First-principles data

[r²SCAN] BiSbNb2O8 (I-4): volume = 13.0 Å³/atom
[HSE06] Ba2P (Fm-3m): volume = 37.5 Å³/atom
[PBEsol] ordered SrSe0.5S0.5 (P4/mmm): volume = 28.3 Å³/atom
[vdW-DF-cx] Ta2NiAl3 (P63/mmc), external pressure of 20 GPa: volume = 13.4 Å³/atom
[r²SCAN] Co2FeAl (P4/mmm): volume = 11.4 Å³/atom
[r2SCAN+rVV10] Li5HF4 (R-3m), +1% biaxial strain in the (0001) plane: volume = 8.0 Å³/atom
[HSE12] CdBe3S4 (R3m), external pressure of 0.5 GPa: volume = 16.6 Å³/atom
[r2SCAN+D3(BJ)] In4Se5S (Cm), +2.4% uniaxial strain along [010]: volume = 25.7 Å³/atom
[HISS] Ca3Cd2Cu2As4 (P-3m1): volume = 21.8 Å³/atom
[PBEsol] MgSn4Se5 (R-3m), biaxial ε_∥ = +1%, (0001) plane: volume = 25.5 Å³/atom
[r²SCAN] SrCaPt2Ga (Imm2), biaxial ε_∥ = -1.5%, (010) plane: volume = 22.0 Å³/atom
[WC] IrPt2Al2 (P-3m1), external pressure of 10 GPa: volume = 14.5 Å³/atom